orthorhombic MoAu3P2 in Pccm, orthorhombic by r2SCAN+rVV10 -> net magnetization 0.00 μ_B/atom
Ta2Re2C3 in R-3m by DFT-r2SCAN -> net magnetization 0.00 μ_B/atom
Si2O3F2 in P6mm by DFT-r2SCAN -> net magnetization 0.00 μ_B/atom
tetragonal BaSrZr2O6 in I-42m, tetragonal by DFT-r2SCAN -> net magnetization 0.00 μ_B/atom
orthorhombic ZrTi2Rh in Cmcm, orthorhombic by DFT-PBEsol -> net magnetization 0.00 μ_B/atom
monoclinic Mn3FeB16 in P2/m, monoclinic by DFT-r2SCAN -> net magnetization 0.03 μ_B/atom
tetragonal Sc2MoMn6 in I41/amd, tetragonal by DFT-r2SCAN -> net magnetization 0.00 μ_B/atom
trigonal Sc2TaWFe8 in P3m1, trigonal by DFT-r2SCAN -> net magnetization 1.34 μ_B/atom
trigonal Cu3AgPO2 in P3m1, trigonal by r2SCAN+rVV10 -> net magnetization 0.00 μ_B/atom
orthorhombic V3Te2Se in Pbcm, orthorhombic by r2SCAN+rVV10 -> net magnetization 0.00 μ_B/atom
monoclinic La2MgGeO6 in P21/c, monoclinic by DFT-r2SCAN -> net magnetization 0.00 μ_B/atom
stannite Ag2CdGeSe4 in I-42m, tetragonal by r2SCAN+rVV10 -> net magnetization 0.00 μ_B/atom
In3NbS6 in C2/m by r2SCAN+rVV10 -> net magnetization 0.00 μ_B/atom
monoclinic SrSc2IrO6 in P21/c, monoclinic by DFT-r2SCAN -> net magnetization 0.00 μ_B/atom
rhombohedral KBiTe in R-3m, rhombohedral by optB86b-vdW -> net magnetization 0.00 μ_B/atom
hexagonal Fe2AlSb in P-6m2, hexagonal by r2SCAN+rVV10 -> net magnetization 0.00 μ_B/atom
triclinic Cs5CI4 in P-1, triclinic by DFT-r2SCAN -> net magnetization 0.00 μ_B/atom
theta-CuGa2 by DFT-r2SCAN -> net magnetization 0.00 μ_B/atom
Tb2Cu3Cr3Te6 in P-3m1 by DFT-r2SCAN (remark: 4f moments left out; the magnetic order is undecided) -> net magnetization 0.30 μ_B/atom
cubic Pu5AgHg2 in Pn-3m, cubic by DFT-r2SCAN (remark: the magnetic order is undecided) -> net magnetization 0.00 μ_B/atom
orthorhombic Ni6Ga3GeAs2 in Pmn21, orthorhombic by DFT-r2SCAN -> net magnetization 0.00 μ_B/atom
Hg2Te in P3121 by r2SCAN+rVV10 -> net magnetization 0.00 μ_B/atom
cubic VSi3C4 in P-43m, cubic by DFT-r2SCAN -> net magnetization 0.12 μ_B/atom
hexagonal BaSnSb2S6 in P63/mmc, hexagonal by DFT-r2SCAN -> net magnetization 0.00 μ_B/atom